Simulation summary

With LDA, we obtain for SrO<sub>2</sub> (strontium peroxide) (space group Cmcm) an energy difference ΔE with respect to the C2/c phase of 66.68 meV atom⁻¹.